GaMnRh2 (space group No. 225), (110) surface plane, film 8.4 angstroms in thickness
functional: LDA
remark: doubtful: it includes the strain energy of another functional's geometry
surface energy: 2.46 J/m²

Ir2Si2Sr (space group No. 129), (100) surface plane, film 6.2 angstroms in thickness
functional: HSE06
remark: doubtful: it includes the strain energy of another functional's geometry
surface energy: 1.38 J/m²

AlO4W (space group No. 65), (100) surface plane, film 9.5 angstroms in thickness
functional: PET-OMat-S (machine-learned potential)
surface energy: 2.66 J/m²

ScSiZr (space group No. 129), (100) surface plane, film 4.0 angstroms in thickness
functional: PBEsol
surface energy: 1.61 J/m²

Ga3Nb4V (space group No. 140), (101) surface plane, film 11.1 angstroms in thickness
functional: r2SCAN
surface energy: 2.34 J/m²

As4In5P (space group No. 44), (100) surface plane, film 4.3 angstroms in thickness
functional: PBEsol
surface energy: 0.49 J/m²

BaMgSi (space group Pnma), (010) surface, 4.8 Å film
functional: LDA
remark: doubtful: it includes the strain energy of another functional's geometry
surface energy: 0.70 J/m²

GeNaSb (space group No. 186), (10-10) surface plane, film 3.5 angstroms in thickness
functional: LDA
remark: doubtful: it includes the strain energy of another functional's geometry
surface energy: 0.53 J/m²

PtNi6 (space group R-3m), (11-20) surface, 6.4 Å film
functional: PET-OMat-S (machine-learned potential)
surface energy: 2.25 J/m²

AgBiSF2 (space group Cmcm), (100) surface, 5.7 Å film
functional: r2SCAN+SOC
remark: doubtful: it includes the strain energy of another functional's geometry
surface energy: 0.39 J/m²

Ag2MgSiTe4 (space group No. 121), (100) surface plane, film 9.4 angstroms in thickness
functional: r2SCAN
remark: doubtful: the cells may differ in a second way, such as a distortion that only some of them made, so their differences needn't come from the stated change
surface energy: 0.58 J/m²

In3Ir2Ti3 (space group No. 189), (10-10) surface plane, film 6.3 angstroms in thickness
functional: PET-MAD-S 1.6 (machine-learned potential)
surface energy: 2.07 J/m²